Computed values

According to MACE-MPA-0 (machine-learned potential), tetragonal Cu₄Ni (P4₂/m, no. 84) has a volume of 11.8 Å³/atom.
At the r2SCAN level, tetragonal NiCuIr₄W₂ (P4/nmm, no. 129) shows a density of 18.79 g/cm³, a mean distance to the nearest neighbour of 2.674 Å, a lattice constant a of 3.892 Å, a lattice constant c of 14.69 Å and a mean distance from the Ir site to its 12 nearest neighbours of 2.701 Å.
At the PBEsol level, tetragonal NbNaCs₂OCl₅ (I4mm, no. 107) (remark: doubtful: the average over energy may be far from the value at the Fermi level itself, and can even change the other way) shows a density of states within about 0.2 eV of the Fermi level of 0.469 states/eV per atom.
According to r2SCAN, orthorhombic Ga₃PdPt₂LaCa₂ (Amm2, no. 38) (external pressure of 3 GPa) has a density of 8.607 g/cm³, a mean distance to the nearest neighbour of 2.749 Å, a shortest distance from Ca to its first shell of neighbours of 2.927 Å, a longest distance from Ca to its first shell of neighbours of 3.260 Å and a change in volume of -3.216 %.
At the PBEsol level, trigonal Ti₂WNb₃C₆ (P-3m1, no. 164) shows a density of states within about 0.4 eV of the Fermi level of 0.350 states/eV per atom, a shear modulus (Hill average) of 210.7 GPa, a Young's modulus (Hill average) of 515.9 GPa, an elastic constant C11 of 580.8 GPa, an elastic constant C12 of 157.2 GPa and an elastic constant C13 of 197.7 GPa.
According to PBEsol+DMFT, rhombohedral BiNiO₃ (bismuth nickelate) (R3m, no. 160) has a largest lasting moment of a d shell in the paramagnet of 0.585 μB, a largest instantaneous moment of a d shell of 1.370 μB and a mass enhancement of the quasiparticles of 2.722.
At the PET-OMAD-S+D3(BJ) (machine-learned potential) level, tetragonal LiAg₂SbS₄ (I-42m, no. 121) (remark: without LO-TO splitting) shows a highest zone-center phonon frequency of 389 cm-1.
At the r2SCAN level, trigonal ordered Mg₀.₂₅Cd₀.₇₅S₀.₇₅Te₀.₂₅ (P3m1, no. 156) shows a calculated smallest direct gap of 0.412 eV.
According to WC, V4Mo3Ni (P4/mmm) has a density of states within about 0.2 eV of the Fermi level of 1.123 states/eV per atom and a largest spin moment on one atom of 0.002 μB.
At the PBEsol level, InNi4 (Immm) shows a volume of 12.2 Å³/atom.
According to r2SCAN, C10H7I2NO3S (P-1) (remark: doubtful: it includes the strain energy of another functional's geometry) has a formation energy of -0.23 eV/atom.
According to r2SCAN, orthorhombic SnAl₅Pd₃Ru₃ (Cmm2, no. 35) (fixed Ru₃Pd₃Al₅Ga cell) has a density of states within about 0.4 eV of the Fermi level of 0.216 states/eV per atom.
According to r²SCAN+D4, orthorhombic C₂HCl₅ (Pnma, no. 62) (external pressure of 0.5 GPa) has a mean electron effective mass of 1.86 m_e.
At the HSE06+D3 level, orthorhombic H₅NCl₂ (Imm2, no. 44) shows a calculated band gap of 6.80 eV.
According to OFR2, trigonal AuPdSb₂ (P-3m1, no. 164) (external pressure of 2 GPa) has a volume of 21.4 Å³/atom.
According to SevenNet-l3i5 (machine-learned potential), monoclinic Pd₃Ni₃Co₂ (P2/m, no. 10) (-1% uniaxial strain parallel to [010]) has a volume of 12.7 Å³/atom.
According to HSE06, Cd2HfZrN4 (P2/m) (on the lattice of Mg2HfZrN4) has a calculated band gap of 2.86 eV.
At the PBEsol level, Pb2NbIrO6 (Fm-3m) shows a calculated band gap of 0.59 eV.
According to PBEsol, monoclinic ordered AlP₀.₄As₀.₄Sb₀.₂ (C2, no. 5) (fixed Ga₅P₂As₂Sb cell) has a shear modulus (Hill average) of 39.14 GPa, a Young's modulus (Hill average) of 100.7 GPa, a Poisson's ratio (Hill average) of 0.286, a longitudinal speed of sound in a polycrystal of 6.162 km/s and a transverse speed of sound in a polycrystal of 3.371 km/s.
According to PET-OMat-S (machine-learned potential), trigonal TiMnSb₂ (P-3m1, no. 164) (fixed MnHfSb₂ cell) has an elastic constant C44 of 61.00 GPa, a Poisson's ratio (Hill average) of 0.159, a longitudinal speed of sound in a polycrystal of 3.867 km/s, a transverse speed of sound in a polycrystal of 2.463 km/s and an elastic Debye temperature of 286.4 K.
At the HSE06+D3(BJ) level, trigonal W₃S₂Se₄ (P3m1, no. 156) shows a calculated band gap of 1.12 eV.
At the PBEsol level, La5As4Bi (I4/mmm) (-3% uniaxial strain along [110]) shows a volume of 29.2 Å³/atom.
At the LDA level, orthorhombic PdCs₂F₃Br (Amm2, no. 38) shows a calculated band gap of 1.57 eV.
At the ωB97X level, monoclinic SbB₃N₄ (Cm, no. 8) (fixed AlB₃N₄ cell) shows a calculated smallest direct gap of 6.002 eV.